DFT results

[B3LYP-D4/C-PCM with no outer waters] [TaOCl2(OH)3]2- (solvent: water), distorted octahedral, S = 0: shortest bonded Ta–Cl distance = 2.560 angstrom, Ta–Cl bond length (max) = 2.796 angstrom, Ta–O_oxo distance = 1.775 angstrom, bond distance between tantalum and the hydroxyl oxygen = 2.000 angstrom